crystal & symmetry & system & functional & electron effective mass [m0] \\
\hline
ThSe$_{2}$Cl$_{2}$ & C2/m, monoclinic & isolated sheet, 2 layers & HSE06+D3(BJ) & 1.36 \\
Mg$_{2}$ZnSn$_{5}$O$_{8}$ & Pmm2, orthorhombic & - & hybrid DFT (HSE06) & 0.55 \\